Simulation summary

Within DFT (PBE), Ni2AgSn (F-43m) (remark: without LO-TO splitting) is found to have a highest optical phonon frequency at Γ of 184 cm⁻¹. Within rigid-ion Morse (force field), SrAl2SnO6 (P4/mmm) (remark: without LO-TO splitting) is found to have a highest optical phonon frequency at Γ of 849 cm⁻¹. TiSiC2 (R3m) (+1.5% biaxial strain in the (0001) plane) was studied in DFT (PBEsol) (remark: without LO-TO splitting), where its highest optical phonon frequency at Γ equals 742 cm⁻¹. Within MACE-MPA-0 (machine-learned potential), Fe2CoMnB2 (Fmm2) (remark: without LO-TO splitting) is found to have a highest optical phonon frequency at Γ of 521 cm⁻¹.